First-principles data

BaLi2HfSe3S (space group Cm, no. 8)
functional: r²SCAN
compression modulus: 34 GPa

SiO2 (space group I-4, no. 82)
functional: MACE-MPA-0+D3(BJ) (machine-learned potential)
ΔHf: -3.0 eV/atom
measured: SiO2 (low-temperature quartz, P3121): formation enthalpy -911.5 kJ/mol (298 K)

Hf2CN4 (space group P-3m1, no. 164), under uniaxial strain of +2% in the [0001] direction, other dimensions fixed
functional: DD-PBE0
calculated Eg: 3.5 eV

Lu2PtPd (space group Fm-3m, no. 225)
functional: PET-OMAD-S (machine-learned potential)
remark: without LO-TO splitting
highest phonon wavenumber at q = 0 (without LO–TO splitting): 121 cm-1

MgLa3Y2 (space group P4/mmm), +0.75% uniaxial strain along [110]
functional: r²SCAN
remark: doubtful: it relaxed to a cell whose proportions differ from the given one's by over 8%
min. optical phonon freq. at Γ (imag. as negative): 47.30 cm-1

TiNbGaAl (space group Pmmm), -1% biaxial strain in the (100) plane
functional: HSE06
calculated Eg: 0.0 eV

In4GaAl3P8 (space group I-4m2)
functional: LDA
remark: doubtful: it includes the strain energy of another functional's geometry
ΔHf: -0.4 eV/atom

FrMnCl3 (space group P63/mmc, no. 194)
functional: DD-PBE0
remark: not the ground state
calculated Eg: 6.2 eV

GdTaSbO (space group P4/nmm, no. 129)
functional: SevenNet-l3i5 (machine-learned potential)
volume per atom: 20 Å^3/atom

alpha-Bi2O3
functional: HSE06
calculated min. direct gap: 3.592 eV
measured: Bi2O3 (β, tetragonal, P-421c): band gap 2.58 eV

LuSbI6 (space group C2, no. 5), biaxially strained by -1% in the (001) plane
functional: rVV10
min. optical phonon freq. at Γ (imag. as negative): 36.26 cm-1

Zr2Pd3Ag (space group P4mm, no. 99)
functional: MACE-MPA-0 (machine-learned potential)
volume per atom: 18 Å^3/atom